{"formula": "monoclinic HfO₂(001) after fluorination, with 7.6 F atoms/nm² in bridge sites", "case": "surface Hf atom (bonded to 4 O and 2 F, and to S of the adsorbate; 1.0 Å below the adsorbate-free surface's top heavy atom) beside intact adsorbed EtSH, coverage 0.95 per nm²", "xc": "r²SCAN on r²SCAN+rVV10 geometries", "remark": "one of several forms of this termination; the surface is metastable, as it has a lower form", "Bader charge of Hf (ground state) [e]": 2.62, "Bader charge of Hf (with the core hole, counting its charge) [e]": 2.75}